Calculated properties

According to r²SCAN, Ga_Si–P_Si in quartz (silica) in P3221 (charge 0, C1 symmetry, atom: the defect's P, with 4 O as neighbours) has a largest principal self-force constant with all other atoms frozen of 78.4 eV/Å², an intermediate principal value of the onsite force-constant tensor Φii (all other atoms clamped) of 60.4 eV/Å² and a lowest eigenvalue of the single-atom Hessian (all other atoms frozen) of 59.6 eV/Å².
According to rev-vdW-DF2, the band of the Si-As stretch of AsH2 bonded to Si (mixed with the motion of the slab's own bonds; one mode per cell) at the reacting site after the step AsH3(g) → AsH2* + H* (at the two atoms of one dimer (bare Si and bare Ge)) on pristine Si(001)(2×1) (2.4 nm² cell) (remark: not checked against measurements; the product may have lower forms; less sure, as it couples to atoms that were held) has an IIR per cell (E ⊥ surface) of 1.2 km/mol.
According to r²SCAN, polar orthorhombic (Pca21) ZrO2 with Sr on 3.12% of the cation sites and compensating vacancies on 1.56% of the O sites ((111) film at -1% biaxial strain, one quasi-random Zr31SrO63 cell, single domain, axis 1 the long one and 3 along the polarization as counted from fluorite) (remark: not checked against measurements) has a piezoelectric strain coefficient d33,f of a clamped thin film, normal to the film plane of -3.93 pm/V.
At the RPBE//rev-vdW-DF2 level, RuOF* → RuO* + F* on Ru(0001) already carrying 13.8 × 10¹⁴ Zn adatoms/cm² (1.02 nm² cell) (remark: this method puts whole depositions too far uphill; the surface itself rearranges) shows a reaction energy with each species adsorbed separately of -0.57 eV.